First-principles data

## Hf2Ni (I4/mcm, #140), DFT-r2SCAN optimised crystal structure
r2SCAN + SOC + Boltzmann transport with a constant mean free path results
remark: the same calculation in r2SCAN missed its lab check; a component's sign depends on the scattering that is assumed
ordinary Hall coefficient R_0 at 295 K in a weak field parallel to a (negative for electron-like carriers): -3.01 ×10⁻¹⁰ m³/C
low-field ordinary R_H (295 K, H ∥ c): 16.1 ×10⁻¹⁰ m³/C
ordinary R_H at 295 K (low-field limit, directional average, negative if electron-like): 3.37 ×10⁻¹⁰ m³/C

## SrPt2Cd4 (P4_2/mnm, #136), DFT-r2SCAN optimised crystal structure
LAK + Boltzmann transport with a constant mean free path results
remark: the same calculation in r2SCAN missed its lab check; a component's sign depends on the scattering that is assumed
ordinary Hall coefficient R_0 at 295 K in a weak field parallel to a (negative for electron-like carriers): 0.640 ×10⁻¹⁰ m³/C
low-field ordinary R_H (295 K, H ∥ c): -0.023 ×10⁻¹⁰ m³/C
ordinary R_H at 295 K (low-field limit, directional average, negative if electron-like): 0.419 ×10⁻¹⁰ m³/C

## BaAu2Sn2 (P4/nmm), r2SCAN structure
HSE06 + Boltzmann transport with a constant relaxation time results
remark: the same calculation in r2SCAN missed its lab check on Hall coefficients for a constant mean free path; so anisotropic that a polycrystal's value can lie far from the mean
ordinary Hall coefficient R_0 at 295 K in a weak field parallel to a (negative for electron-like carriers): 5.73 ×10⁻¹⁰ m³/C
low-field ordinary R_H (295 K, H ∥ c): -1.41 ×10⁻¹⁰ m³/C
ordinary R_H at 295 K (low-field limit, directional average, negative if electron-like): 3.35 ×10⁻¹⁰ m³/C

## LaIr3 (R-3m, #166), DFT-r2SCAN optimised crystal structure
PBEsol + Boltzmann transport with a constant relaxation time results
remark: the same calculation in r2SCAN missed its lab check on Hall coefficients for a constant mean free path
ordinary Hall coefficient R_0 at 295 K in a weak field parallel to a (negative for electron-like carriers): 2.47 ×10⁻¹⁰ m³/C
low-field ordinary R_H (295 K, H ∥ c): 3.40 ×10⁻¹⁰ m³/C
ordinary R_H at 295 K (low-field limit, directional average, negative if electron-like): 2.78 ×10⁻¹⁰ m³/C

## B2 LiPd, DFT-r2SCAN optimised crystal structure
r2SCAN + Boltzmann transport with a constant relaxation time results
remark: this method missed its lab check on Hall coefficients for a constant mean free path
low-field ordinary Hall constant at 295 K (positive if hole-like): -1.45 ×10⁻¹⁰ m³/C

## Ti2Rh6B (Fm-3m, #225), DFT-r2SCAN optimised crystal structure
r2SCAN + SOC + Boltzmann transport with a constant relaxation time results
remark: the same calculation in r2SCAN missed its lab check on Hall coefficients for a constant mean free path
low-field ordinary Hall constant at 295 K (positive if hole-like): 2.99 ×10⁻¹⁰ m³/C

## LuNi4As2 (P42/mnm), r2SCAN structure
LAK + Boltzmann transport with a constant relaxation time results
remark: the same calculation in r2SCAN missed its lab check on Hall coefficients for a constant mean free path; the mean Hall coefficient's sign depends on the scattering that is assumed; so anisotropic that a polycrystal's value can lie far from the mean
ordinary Hall coefficient R_0 at 295 K in a weak field parallel to a (negative for electron-like carriers): 0.889 ×10⁻¹⁰ m³/C
low-field ordinary R_H (295 K, H ∥ c): 7.06 ×10⁻¹⁰ m³/C
ordinary R_H at 295 K (low-field limit, directional average, negative if electron-like): 2.95 ×10⁻¹⁰ m³/C

## D022 HfGa3, DFT-r2SCAN optimised crystal structure
r2SCAN + Boltzmann transport with a constant mean free path results
remark: this method missed its lab check; the mean Hall coefficient's sign depends on the scattering that is assumed
ordinary Hall coefficient R_0 at 295 K in a weak field parallel to a (negative for electron-like carriers): 2.30 ×10⁻¹⁰ m³/C
low-field ordinary R_H (295 K, H ∥ c): 2.43 ×10⁻¹⁰ m³/C
ordinary R_H at 295 K (low-field limit, directional average, negative if electron-like): 2.34 ×10⁻¹⁰ m³/C

## ZrIr (Cmcm, #63), r2SCAN cell and atomic positions, with b > c > a
PBEsol + Boltzmann transport with a constant mean free path results
remark: the same calculation in r2SCAN missed its lab check; a component's sign depends on the scattering that is assumed; so anisotropic that a polycrystal's value can lie far from the mean
ordinary Hall coefficient R_0 at 295 K in a weak field parallel to a (negative for electron-like carriers): 8.54 ×10⁻¹⁰ m³/C
normal Hall coefficient at 295 K (low field along b, negative for n-type conduction): 0.874 ×10⁻¹⁰ m³/C
low-field ordinary R_H (295 K, H ∥ c): 4.27 ×10⁻¹⁰ m³/C
ordinary R_H at 295 K (low-field limit, directional average, negative if electron-like): 4.56 ×10⁻¹⁰ m³/C

## half-Heusler NiZnSb, DFT-r2SCAN optimised crystal structure
PBEsol + Boltzmann transport with a constant mean free path results
remark: the same calculation in r2SCAN missed its lab check
low-field ordinary Hall constant at 295 K (positive if hole-like): 1.82 ×10⁻¹⁰ m³/C

## BaPtAs2 (Cmcm, #63), structure optimized with r2SCAN, axes chosen so that b > a > c
PBEsol + Boltzmann transport with a constant relaxation time results
remark: the same calculation in r2SCAN missed its lab check on Hall coefficients for a constant mean free path; so anisotropic that a polycrystal's value can lie far from the mean
ordinary Hall coefficient R_0 at 295 K in a weak field parallel to a (negative for electron-like carriers): -4.40 ×10⁻¹⁰ m³/C
normal Hall coefficient at 295 K (low field along b, negative for n-type conduction): 0.477 ×10⁻¹⁰ m³/C
low-field ordinary R_H (295 K, H ∥ c): 6.17 ×10⁻¹⁰ m³/C
ordinary R_H at 295 K (low-field limit, directional average, negative if electron-like): 0.749 ×10⁻¹⁰ m³/C

## MoAl12 (Im-3, #204), DFT-r2SCAN optimised crystal structure
LAK + Boltzmann transport with a constant relaxation time results
remark: the same calculation in r2SCAN missed its lab check on Hall coefficients for a constant mean free path
low-field ordinary Hall constant at 295 K (positive if hole-like): -4.83 ×10⁻¹⁰ m³/C

## Sc3As2 (Pnma, #62), relaxed using the r2SCAN functional, b the shortest axis and c the longest
HSE06 + Boltzmann transport with a constant mean free path results
remark: the same calculation in r2SCAN missed its lab check; the mean Hall coefficient's sign depends on the scattering that is assumed; so anisotropic that a polycrystal's value can lie far from the mean
ordinary Hall coefficient R_0 at 295 K in a weak field parallel to a (negative for electron-like carriers): -2.85 ×10⁻¹⁰ m³/C
normal Hall coefficient at 295 K (low field along b, negative for n-type conduction): 4.11 ×10⁻¹⁰ m³/C
low-field ordinary R_H (295 K, H ∥ c): -3.91 ×10⁻¹⁰ m³/C
ordinary R_H at 295 K (low-field limit, directional average, negative if electron-like): -0.882 ×10⁻¹⁰ m³/C

## ScNiSn (P-62m, #189), DFT-r2SCAN optimised crystal structure
r2SCAN + Boltzmann transport with a constant mean free path results
remark: this method missed its lab check; so anisotropic that a polycrystal's value can lie far from the mean
ordinary Hall coefficient R_0 at 295 K in a weak field parallel to a (negative for electron-like carriers): 1.55 ×10⁻¹⁰ m³/C
low-field ordinary R_H (295 K, H ∥ c): 48.7 ×10⁻¹⁰ m³/C
ordinary R_H at 295 K (low-field limit, directional average, negative if electron-like): 17.3 ×10⁻¹⁰ m³/C

## L12 Al3Lu (Pm-3m, #221), DFT-r2SCAN optimised crystal structure
r2SCAN + SOC + Boltzmann transport with a constant relaxation time results
remark: the same calculation in r2SCAN missed its lab check on Hall coefficients for a constant mean free path
low-field ordinary Hall constant at 295 K (positive if hole-like): -2.61 ×10⁻¹⁰ m³/C

## D022 vanadium trialuminide (I4/mmm, #139), DFT-r2SCAN optimised crystal structure
r2SCAN + Boltzmann transport with a constant relaxation time results
remark: this method missed its lab check on Hall coefficients for a constant mean free path; the mean Hall coefficient's sign depends on the scattering that is assumed
ordinary Hall coefficient R_0 at 295 K in a weak field parallel to a (negative for electron-like carriers): -110 ×10⁻¹⁰ m³/C
low-field ordinary R_H (295 K, H ∥ c): -42.9 ×10⁻¹⁰ m³/C
ordinary R_H at 295 K (low-field limit, directional average, negative if electron-like): -88.0 ×10⁻¹⁰ m³/C